Computed values

Formula & System & Functional & Remark & Combined formation (lowest) and long-range migration energy, E$_f$ + E$_b$, in the +1 charge state [eV] \\
\hline
H interstitial in amorphous In-Hf-Zn-O (In:Hf:Zn = 3:1:2) & N = 145 atoms, sample 1, E$_F$ − E$_{CBM}$ = 0, with respect to ½H$_2$ & HSE06 (relaxed in HSE06) & a learned potential made the glass; the activation energy is too high, to judge by measurements on In-Ga-Zn oxides & 0.40 \\
H interstitial in amorphous In-Ga-Zn-O (In:Ga:Zn = 3:1:1) & N = 168 atoms, sample 3, E$_F$ − E$_{CBM}$ = 0, with respect to ½H$_2$ & HSE06 (relaxed in HSE06) & a learned potential made the glass; the activation energy is too high, to judge by measurements; corrected for the glass's own relaxation & 0.05 \\
interstitial hydrogen in amorphous indium zinc oxide (In:Zn = 2:1) & N = 168 atoms, sample 3, E$_F$ − E$_{CBM}$ = 0, with respect to ½H$_2$ & HISS & a learned potential made the glass; the activation energy is too high, to judge by measurements & 0.10 \\
interstitial H in amorphous In-Si oxide (In:Si = 5:1) & mean over samples, Fermi level at the conduction band minimum, against ½H2 & HSE06 (relaxed in HSE06) & a learned potential made the glass; the activation energy is too high, to judge by measurements on In-Ga-Zn oxides & 0.07 \\